First-principles data

formula	space group	case	method	remark	net spin moment [μB per atom]
BaSrRu2O6	Imm2	+1.5% uniaxial strain along [001], other dimensions held	DFT (PBEsol)	-	0.35
L12 Fe$_{3}$Ga	No. 221	+2% uniaxial strain along [110], other dimensions held	DFT (PBEsol)	-	1.75
tetragonal MgNi$_{3}$	No. 139	on the lattice of Pd3Mg	DFT (r2SCAN)	-	0.43
monoclinic C$_{8}$Si$_{6}$TaV	No. 6	+3% uniaxial strain along [100], other dimensions held	DFT (r2SCAN)	-	0.08
orthorhombic HgS$_{2}$V	No. 26	spins alternating (100) planes	DFT (LDA)	-	0.00
NiCO5	P1	spins parallel	r²SCAN+rVV10	-	0.29
tetragonal CrZn	No. 129	spins up-down-up-down	DFT (PBEsol)	-	0.00
monoclinic CsSe$_{2}$V	No. 15	spins alternating (010) planes	DFT (r2SCAN)	-	0.00
tetragonal Co$_{4}$NiSi$_{5}$	No. 83	-	PBEsol+SOC	-	0.05
orthorhombic BaCr$_{2}$O$_{5}$	No. 59	+4.5% uniaxial strain along [001], other dimensions held	r²SCAN+rVV10	-	0.00
Ta2CrS6	P-31m	-	DFT (LDA)	-	0.23
tetragonal CoMnSi$_{2}$Zr	No. 119	-	DFT (LDA)	-	0.00
rhombohedral Fe$_{3}$Mn$_{3}$Pt$_{2}$	No. 166	-	HISS	not the ground state; doubtful: the run may have ended in a false, metastable or unconverged electronic or spin state	2.28
BaAg2CuF8	I-4	at 5 GPa	DFT (r2SCAN)	-	0.08
hexagonal manganese selenide (MnSe)	No. 194	spins parallel	DFT (LDA)	-	1.49
tetragonal Co$_{5}$MoNiTa	No. 123	-	r²SCAN+SOC	-	0.23